Formula & Symmetry & Functional & Elastic shear modulus [GPa] & Elastic modulus [GPa] \\
\hline
BaCaGe & #62 & r2SCAN & 20 & 49 \\
AuCa4Ga3 & #25 & PBEsol & 21 & 54 \\